First-principles data

A Zn atom (bonded to 5 O; 3.34 Å from the defect) at an O vacancy holding two H (charge 0; as two H on metals; the missing O was bonded to 2 Ga and 1 Zn; nearest metals Ga at 1.7 Å, Zn at 2.6 Å, Ga at 2.6 Å, Ga at 3.1 Å and Ga at 3.1 Å) in amorphous multicomponent oxide with In, Ga and Zn cations in a mole ratio of 1:2:1 was studied in LAK on r²SCAN geometries (remark: such values missed their lab check; a learned potential made the glass; includes a lasting rearrangement of the glass), where its nuclear quadrupole coupling constant C_Q of ⁶⁷Zn equals 23.9 MHz.
A Zn atom (bonded to 4 O at 1.90 to 2.11 Å) in amorphous Ga-Zn oxide (Ga:Zn = 1:1) (defect-free, quenched sample 6) was studied in LAK on r²SCAN geometries (remark: such values missed their lab check; a learned potential made the glass), where its nuclear quadrupole coupling constant C_Q of ⁶⁷Zn equals -26.7 MHz.
A Zn atom (bonded to 4 O; 3.13 Å from the defect) at interstitial H (charge +1; as a hydroxyl; nearest metals Zn at 2.4 Å, Zn at 2.6 Å, Zn at 3.1 Å, Ga at 3.1 Å and Zn at 3.1 Å) in amorphous Ga-Zn-O with Ga:Zn = 1:5 was studied in HSE06 on r²SCAN geometries (remark: such values missed their lab check; a learned potential made the glass), where its nuclear quadrupole coupling constant C_Q of ⁶⁷Zn equals 23.3 MHz.
A Zn atom (bonded to 5 O at 1.93 to 2.22 Å) in amorphous In-Zn-O with In:Zn = 1:3 (melt-quench model no. 5, without defects) was studied in LAK on r²SCAN geometries (remark: such values missed their lab check; a learned potential made the glass), where its nuclear quadrupole coupling constant C_Q of ⁶⁷Zn equals 16.2 MHz.